| Compound | Space group | Functional | Result | experiment |
|---|---|---|---|---|
| Cu<sub>2</sub>H | P-3m1 | r2SCAN+rVV10 | density 8.46 g/cm^3; energy above the lowest-energy combination of other phases 104 meV/atom; cohesive energy per atom 3.42 eV per atom; DOS at E<sub>F</sub> 0.15 per eV per atom | - |
| RuO(OH) | P21/c | r2SCAN | density 6.75 g/cm^3; energy above the lowest-energy combination of other phases 33 meV/atom; cohesive energy per atom 4.61 eV per atom | - |
| TaHfONSe<sub>2</sub> | P2<sub>1</sub> | r2SCAN+rVV10 | density 9.68 g/cm^3; energy above the lowest-energy combination of other phases 139 meV/atom; cohesive energy per atom 6.47 eV per atom | - |
| SnNa<sub>2</sub>GeBr<sub>6</sub> | R3 | r2SCAN+rVV10 | density 3.72 g/cm^3; energy above the lowest-energy combination of other phases 30 meV/atom; cohesive energy per atom 2.98 eV per atom | - |
| Zr<sub>2</sub>Sc<sub>4</sub>Si<sub>3</sub>B<sub>3</sub>Se<sub>3</sub> | P-62m | r2SCAN | density 5.03 g/cm^3; cohesive energy per atom 5.67 eV per atom; DOS at E<sub>F</sub> 0.164 per eV per atom | - |
| Al<sub>4</sub>NiLi<sub>2</sub> | Cmcm | r2SCAN | density 2.82 g/cm^3; energy above the lowest-energy combination of other phases 108 meV/atom; cohesive energy per atom 3.41 eV per atom; DOS at E<sub>F</sub> 0.23 per eV per atom | - |
| ZrBeDy<sub>3</sub>S<sub>7</sub> | P6<sub>3</sub> | r2SCAN+rVV10 | density 5.46 g/cm^3; energy above the lowest-energy combination of other phases 104 meV/atom; DOS at E<sub>F</sub> 0.25 per eV per atom | - |
| AlRu<sub>4</sub>Si<sub>3</sub> | R-3m | r2SCAN | density 8.58 g/cm^3; energy above the lowest-energy combination of other phases -8 meV/atom; cohesive energy per atom 6.08 eV per atom; DOS at E<sub>F</sub> 0.17 per eV per atom | - |
| L12-ordered PtFe<sub>3</sub> | - | r2SCAN | density 11.46 g/cm^3; energy above the lowest-energy combination of other phases 52 meV/atom; cohesive energy per atom 5.07 eV per atom; DOS at E<sub>F</sub> 0.93 per eV per atom | - |
| BiAs | R3m | r2SCAN+rVV10 | density 8.46 g/cm^3; energy above the lowest-energy combination of other phases -46 meV/atom; cohesive energy per atom 2.85 eV per atom; DOS at E<sub>F</sub> 0.02 per eV per atom | - |
| Ga<sub>2</sub>ZnCd | P4<sub>2</sub>/mnm | r2SCAN | density 6.50 g/cm^3; energy above the lowest-energy combination of other phases 159 meV/atom; cohesive energy per atom 1.90 eV per atom; DOS at E<sub>F</sub> 0.32 per eV per atom | - |
| TlCl | Cmmm | r2SCAN | density 6.34 g/cm^3; energy above the lowest-energy combination of other phases 13 meV/atom | TlCl (Pm-3m): density = 7 g/cm³ (288 to 298 K) |
| α-Na<sub>2</sub>Si<sub>2</sub>O<sub>5</sub> | - | r2SCAN | density 2.51 g/cm^3; energy above the lowest-energy combination of other phases -7 meV/atom; cohesive energy per atom 5.58 eV per atom | density = 2.48 g/cm³ (α, high-temperature orthorhombic) |
| Ca<sub>5</sub>Ge<sub>3</sub> | I4/mcm | PBEsol | density 3.27 g/cm^3; energy above the lowest-energy combination of other phases -3 meV/atom; DOS at E<sub>F</sub> 0.44 per eV per atom | density = 3.16 g/cm³ (Cr5B3 type, single crystal, X-ray density) |
| VP<sub>2</sub>O<sub>7</sub> | P2<sub>1</sub>/c | r2SCAN | density 2.55 g/cm^3; energy above the lowest-energy combination of other phases 8 meV/atom; cohesive energy per atom 5.54 eV per atom | - |
| HfTa2N | Immm | rev-vdW-DF2 | density 14.92 g/cm^3; energy above the lowest-energy combination of other phases 224 meV/atom; DOS at E<sub>F</sub> 0.74 per eV per atom | - |